{"formula": "tetragonal ordered Mg0.5Zn0.5Te", "sg": "P-4m2, no. 115", "xc": "SevenNet-l3i5 (machine-learned potential)", "mixing enthalpy with respect to F-43m ZnTe and F-43m MgTe [meV per atom]": 9.408}